{"compound": "N on C's site with added H near the interface of nitrided SiO2 on the polar faces of 4H-SiC", "system": "depth 1.4 Å into 4H-SiC measured from interface 1, the (0001) Si face of 4H-SiC facing nitrided SiO₂", "method": "hybrid DFT (HSE06)", "remark": "one site in one model; its depth differs with its charge; not checked against measurements", "passivation energy E_pass vs. H₂ molecules at E_F = E_v + E_g/2 of 4H-SiC (exothermic if negative) [eV]": 0.63}
{"compound": "V_Si with 2 H atoms added, near the interface of HfSiO₄ on Si(001)", "system": "distance from interface 1 3.1 Å, within Si, upper (001) face adjoining HfSiO₄", "method": "HISS", "remark": "one site in one model; includes a wider rearrangement of the stack; the defect moves or rebonds away from this site; not checked against measurements", "reaction energy ΔE for passivation with a reservoir of H₂ molecules (Fermi level in the middle of the silicon band gap, negative when exothermic) [eV]": -0.62}
{"compound": "missing O atom with H added, near the boundary of amorphous HfO₂ on amorphous SiO₂", "system": "2.7 Å into the a-HfO₂ from interface 1", "method": "hybrid DFT (HSE06)", "remark": "one site in one model; includes a wider rearrangement of the stack; a lower structure may be missing; not checked against measurements", "energy of reaction for passivation, atoms referenced to H₂ molecules, Fermi energy at midgap of a-HfO₂ (negative = exothermic) [eV]": 0.02}
{"compound": "an O vacancy with added H near the interface of amorphous La2O3 on amorphous SiO2", "system": "1.6 Å into the amorphous SiO2 from interface 1", "method": "hybrid DFT (HSE06)", "remark": "one site in one model; the defect moves or rebonds away from this site; the passivant doesn't stay bonded at the defect; an unsure charge correction; its depth differs with its charge; not checked against measurements", "energy of reaction for passivation, atoms referenced to H₂ molecules, Fermi energy at midgap of a-La₂O₃ (negative = exothermic) [eV]": -1.27}
{"compound": "Si vacancy with added 2 H near the interface of pseudomorphic Si0.5Ge0.5 on Si(001)", "system": "z = 3.4 Å into Si, with z = 0 at interface 1", "method": "HISS", "remark": "one site in one model; the defect moves or rebonds away from this site; not checked against measurements", "E_pass (vs. H₂ molecules, E_F at Si₀.₅Ge₀.₅ midgap, exothermic if negative) [eV]": -1.88}
{"compound": "Ga vacancy with added 2 H near the interface of amorphous Al₂O₃ on amorphous InGaZnO₄", "system": "2.2 Å into the a-InGaZnO₄ from interface 1", "method": "DFT (r2SCAN)", "remark": "one site in one model; an unsure charge correction; the passivant doesn't stay bonded at the defect; includes a wider rearrangement of the stack; not checked against measurements", "energy of reaction for passivation, atoms referenced to H₂ molecules, Fermi energy at midgap of a-InGaZnO₄ (negative = exothermic) [eV]": -4.28}